DFT results

We ran GGA-PBE on rhombohedral lutetium orthoaluminate [R3c] (cell parameters taken from InAlO3) and found that its static dielectric constant κ is 15. Experiment gives LuAlO3 (orthorhombic, Pnma) a static permittivity of 12 (film, accumulation capacitance). We ran GGA-PBE on monoclinic K4P3Br3 [Cm] (remark: doubtful) and found that its hole eff. mass (directional harmonic avg.) is 3.903 m₀. We ran PW91 on a freestanding sheet of WMoS2Se2 and found that its valence band maximum below the vacuum level is 5.5 eV. When W2Hf2S3Te5 [Pm] (on the lattice of W2Mo2S3Te5) is calculated with rev-vdW-DF2, the calculated energy gap is 0.0 eV. We ran DFT-LDA on MgScS2I [I-4m2] (on the lattice of MgScSe2I) (remark: without LO-TO splitting) and found that its highest optical phonon frequency at Γ is 312 cm^-1. When YIn2AlO6 [R3] (on the lattice of ScIn2AlO6) is calculated with r²SCAN, the calculated energy gap is 3.5 eV. We ran PBE+D3(BJ) on monoclinic Sc2Sb2SeTe5 [Cm] and found that its mass per unit volume is 5.947 g/cm^3, its avg. NN distance rNN is 2.853 angstrom, its a-axis lattice constant is 20.02 angstrom, its lattice constant b is 4.106 angstrom, its c lattice constant is 7.187 angstrom and its conventional unit-cell parameter β is 96.69 °. We ran LAK on a freestanding sheet of AgInI2 (uniaxial ε = -0.8% along the shortest lattice translation) and found that its valence band maximum below the vacuum level is 5.7 eV. When Fe2Pt3Pd3 [P4mm] (-2.25% biaxial strain in the (001) plane) is calculated with PET-OMat-S (machine-learned potential), the volume per atom is 14 Å³/atom. We ran mBJ on monoclinic Sn3S4Se2 [Cm] and found that its calculated minimum vertical band gap is 1.635 eV. When GeZr3O8 [Pmmm] is calculated with GGA-PBEsol, the formation energy is -2.8 eV/atom. When monoclinic WCS [C2/m] (external pressure of 5 GPa) is calculated with PET-MAD-S 1.6 (machine-learned potential), the volume per atom is 11 Å³/atom.